Calculated properties

DFT-r2SCAN predicts that Ca at the Σ3 (111)[1-10] symmetric tilt grain boundary of bcc Mo (Mo substitutional site, 1.9 Å off the boundary plane, 1 solute/0.69 nm²) (remark: this method missed its lab check) has a ΔE<sub>seg</sub> (bulk Mo substitutional reference, negative = exothermic segregation) of -1.21 eV.